formula & symmetry & case & method & remark & defect formation enthalpy ΔH$_{f}$ [eV] \\
\hline
Br$_{2}$CdCl$_{2}$Rb$_{2}$ & I4/mmm, No. 139 & neutral rubidium monovacancy, 35-atom cell, from the pure elements & HSE06 & doubtful: it includes the strain energy of another functional's geometry & 5.5 \\
ordered Sn$_{0.1}$Ge$_{0.3}$Si$_{0.6}$ & Imm2, No. 44 & neutral silicon monovacancy (site 6 of 6), 30-atom cell, from the pure elements & SevenNet-0 (machine-learned potential) & doubtful: a label or description may not fit the structure that was computed & 0.7 \\
Al$_{3}$Cu$_{2}$Ti & Pm, No. 6 & neutral copper monovacancy (11-fold site), 24-atom cell, from the pure elements & PBEsol & - & 1.5 \\
Cu2PdSiTe4 & I-42m & neutral Si vacancy, 32-atom cell, from the pure elements & r2SCAN & - & 1.3 \\